{"compound": "wurtzite GaN", "space_group": "P63mc", "system": "Fe on Ga's site next to Ge on Ga's site, charge 0, spin 2, about C1 symmetry, nucleus: Ga with 4 N at 1.94 to 1.95 Å, 3.22 Å from the atom with the most spin", "method": "HSE", "remark": "the sign means little, as η is near 1", "⁶⁹Ga quadrupole coupling constant [MHz]": -5.28, "EFG asymmetry parameter η": 0.98}
{"compound": "β-Ga2O3", "space_group": "C2/m", "system": "Cl on O's site next to Fe on Ga's site, charge +1, spin 5/2, on the O site with 3 Ga at a mean 1.91 Å and the Ga site with 6 O at a mean 2.00 Å, about C1 symmetry, nucleus: Ga with 4 O at 1.83 to 1.86 Å, 3.38 Å from the atom with the most spin", "method": "HSE", "⁶⁹Ga quadrupole coupling constant [MHz]": -15.1, "EFG asymmetry parameter η": 0.88, "Voronoi spin population of the atom [electrons]": 0.006, "spin-up minus spin-down s occupation in the atom's PAW sphere [electrons]": 0.002, "spin-up minus spin-down p occupation in the atom's PAW sphere [electrons]": 0.004, "integrated d spin density inside the atomic PAW sphere [electrons]": 0.002}